DFT results

Q: What does r²SCAN on HSE06 geometries give for S_{C}-S_{C} in diamond (carbon) (charge -1, spin 1/2, about Cs symmetry, nucleus: C with 3 C at 1.52 to 1.55 Å and 1 S at 2.10 Å, 2.1 Å from the atom with the most spin) (remark: in a test radical the isotropic part was over 25% off the all-electron value)?
A: The isotropic ¹³C hyperfine coupling a is 84.0 MHz and the axial ¹³C hyperfine coupling b (A∥ = a + 2b) is 12.7 MHz.

Task: estimate the DD-PBE0 on HSE06 geometries result for the Ir_{Si} defect in 4H-silicon carbide (4H polytype, charge -2, spin 3/2, on the hexagonal site of Si, about C3v symmetry, nucleus: C with 3 Si at 1.82 to 1.83 Å and 1 Ir at 2.08 Å, 2.08 Å from the atom with the most spin).
Answer: isotropic ¹³C hyperfine coupling a 3.72 MHz, axial ¹³C hyperfine coupling b (A∥ = a + 2b) 2.77 MHz and net spin on the atom (in its Voronoi cell) 0.153 electrons